Crystal  Space group  System  Method  Remark  Result  experiment
monoclinic Cs2Hg2Br2I3Cl  Pm, no. 6  -0.8% uniaxial strain along [001]  r²SCAN  -  strain energy 0.104 meV/atom; uniaxial tensile stress (negative in compression) -0.047 GPa  -
rhombohedral CdPb3S3Se  R3m, no. 160  on the lattice of MgPb3S3Se  r²SCAN  -  mean nearest-neighbour distance 2.894 angstrom; mean Cd-site bond distance (CN = 6) 2.774 angstrom  -
monoclinic HfZrTiWS8  P2/m, no. 10  -  LDA  doubtful: it includes the strain energy of another functional's geometry  enthalpy of formation -1.3 eV per atom  -
cubic Cs2NaCoC6N6  Fm-3m, no. 225  +1.2% biaxial strain in the (001) plane  HSE06  -  calculated VBM–CBM gap 6.8 eV  -
hexagonal Ti4AlGeC2  P-6m2, no. 187  -  LDA  doubtful: it includes the strain energy of another functional's geometry  enthalpy of formation -0.8 eV per atom  -
1T-TiTe2  -  -1% uniaxial strain along [11-20]  r2SCAN+D3(BJ)  -  a 3.773 angstrom; c-axis lattice parameter 6.579 angstrom; crystal density 6.242 g/cm^3; mean nearest-neighbour distance 2.756 angstrom; shortest Te–X distance (X in the first shell) 2.756 angstrom; largest Te–ligand distance in the first coordination shell 2.763 angstrom  unstrained TiTe2 (P-3m1): density 6.24 g/cm³; unstrained TiTe2 (hexagonal, P-3m1): a = 3.782, c = 6.552 Å
V5MnSi2  P-4m2  +0.75% uniaxial strain along [001]  r²SCAN  -  average strain perpendicular to the loading direction -0.148 %  -
monoclinic K4InBrCl4  Cm, no. 8  +2.4% biaxial strain in the (001) plane  HSE06  -  calculated VBM–CBM gap 4.1 eV  -
ZnSnGeO5  C2/c  -  HLE17  -  reciprocal of the direction-averaged inverse hole effective mass 2.723 mₑ  -
cubic TiSiO4  F-43m, no. 216  -  SevenNet-l3i5 (machine-learned potential)  -  G_VRH 24.25 GPa; VRH Young's modulus 67.55 GPa; single-crystal elastic constant C11 126.2 GPa; single-crystal elastic constant C12 94.51 GPa; single-crystal elastic constant C44 32.29 GPa; polycrystalline Poisson's ratio ν (Hill average) 0.393  -
LiNbIrTl  F-43m  on the lattice of LiNbIrAl  r²SCAN  -  electron effective mass m* 0.36 mₑ  -
hexagonal AgHF2  P63/mmc, no. 194  +2.4% biaxial strain in the (0001) plane, other dimensions held  HISS  doubtful  reciprocal of the direction-averaged inverse hole effective mass 5.066 mₑ  -
wurtzite InAs  P63mc  +3% uniaxial strain along [0001]  LDA  -  strain energy 7.654 meV/atom; uniaxial tensile stress (negative in compression) 2.934 GPa  -
monoclinic PbWS2Se2  C2/m, no. 12  -  rVV10  -  enthalpy of formation -0.3 eV per atom  -
cubic MgLa3O  Pm-3m, no. 221  +1% uniaxial strain along [001]  r²SCAN  -  V/N 27 Å³ per atom  -
trigonal Ni2AuIn2  P3m1, no. 156  -  r²SCAN  -  a 4.303 angstrom; c-axis lattice parameter 5.252 angstrom; crystal density 10.72 g/cm^3; mean nearest-neighbour distance 2.573 angstrom; shortest In–X distance (X in the first shell) 2.520 angstrom; largest In–ligand distance in the first coordination shell 2.849 angstrom  -
rhombohedral CdGa4Sb4S  R3m, no. 160  +2.4% uniaxial strain along [11-20], other dimensions held  HSE06  -  mean nearest-neighbour distance 2.589 angstrom; shortest Ga–X distance (X in the first shell) 2.325 angstrom; largest Ga–ligand distance in the first coordination shell 2.677 angstrom  -
monoclinic Pb2SiS4  P21/m, no. 11  -  WC  doubtful  reciprocal of the direction-averaged inverse hole effective mass 0.618 mₑ  -
D03 Fe3Al  -  -3.6% uniaxial strain along [111]  TM  -  total magnetic moment per atom 1.5 μB per atom  unstrained Fe3Al (Fm-3m): saturation moment per atom 1.3 μB
tetragonal CO2  P42/mnm, no. 136  at 3 GPa  optB88-vdW  doubtful  reciprocal of the direction-averaged inverse hole effective mass 2.229 mₑ  -
monoclinic Ti7C2N5  C2/m, no. 12  at 4 GPa  r²SCAN  -  largest N–ligand distance in the first coordination shell 2.148 angstrom; change in cell volume -1.363 %  -
monoclinic Cu5Sn  C2/m, no. 12  -  MACE-MPA-0 (machine-learned potential)  -  enthalpy of formation 0.0 eV per atom  -
orthorhombic TiMo3Se6Te2  Imm2, no. 44  at 2 GPa  r2SCAN+D3(BJ)  -  D(E) averaged from about 0.4 eV below to about 0.4 eV above EF 0.402 states/eV per atom  -
orthorhombic Pb2Sn2S3Te  Pmm2, no. 25  -  PBEsol  -  V/N 27 Å³ per atom  -
Sr2MnWO6  P21/c  +0.8% biaxial strain in the (100) plane  PBEsol0  not the ground state  calculated VBM–CBM gap 3.3 eV  -
orthorhombic VFeCoPd  Pmmm, no. 47  -  PET-OMat-S (machine-learned potential)  -  V/N 13 Å³ per atom  -
rhombohedral ScCr2AlO6  R3, no. 146  -  r²SCAN  -  calculated VBM–CBM gap 2.5 eV  -
monoclinic B5N3As2  Cm, no. 8  -2% biaxial strain in the (001) plane  v2-sregTM  -  D(E) averaged from about 0.2 eV below to about 0.2 eV above EF 0.042 states/eV per atom  -
Ir2CoPdSi2  P3m1  on the lattice of Ir2CoNiSi2  HSE06  -  calculated VBM–CBM gap 0.0 eV  -
Co2PtCu4  Imm2  -  BEEF-vdW  -  D(E) averaged from about 0.2 eV below to about 0.2 eV above EF 0.872 states/eV per atom; DOS spin polarization near EF -61.13 %; largest on-site spin moment 1.651 μ_B  -
MgLa2CoC  P4/mmm  -  MACE-MPA-0 (machine-learned potential)  -  G_VRH 28.77 GPa; VRH Young's modulus 75.58 GPa; single-crystal elastic constant C11 118.6 GPa; single-crystal elastic constant C12 24.34 GPa; single-crystal elastic constant C13 36.00 GPa; single-crystal elastic constant C33 198.3 GPa  -
rhombohedral BaTiH4  R-3m, no. 166  -  HSE06  -  bulk elastic modulus 61 GPa  -